First-principles data

formula & system & method & remark & result \\
\hline
H atom transfer from adsorbed NH3 to the Si-terminated TaSi2(10-12) surface, leaving NH2* & - & RPBE//rev-vdW-DF2 & not checked against measurements & reaction energy (each species adsorbed separately) -0.50 eV \\
breakdown of Zn(C2H5)F already adsorbed on molybdenum (110) into ZnF* and C2H5* & - & r²SCAN+rVV10//rev-vdW-DF2 & this method puts whole depositions too far uphill & reaction energy (each species adsorbed separately) -0.84 eV \\
CH3CHCH* → CH3CHC* + H* on the Al-terminated θ-CuAl2(001) surface & - & r²SCAN+rVV10//rev-vdW-DF2 & not checked against measurements & reaction energy (each species adsorbed separately) 0.82 eV \\
amorphous SiO2 with 4.1 Si-CH3 per nm² & etch step (*O)3Si(CH3) + HF(g) + H2O(g) → (*O)3SiF + CH4(g) + H2O(g) (HF replacing CH3, with H2O as the proton's relay), at the Si that starts bonded to O at 1.61, O at 1.64, O at 1.66 and C at 1.84 Å, whose 1.84 Å bond breaks, 1.45 nm² cell & HSE06-D3(BJ)//r²SCAN+rVV10 & not checked against measurements; may include the release of crowding strain; one patch of a glass that a learned potential made; one site of one small amorphous model & reaction energy (from the separated reactants to the separated products) -1.55 eV; reaction energy (from the separated reactants to the adsorbed products, before desorption) -2.05 eV; desorption energy of both gaseous products 0.50 eV \\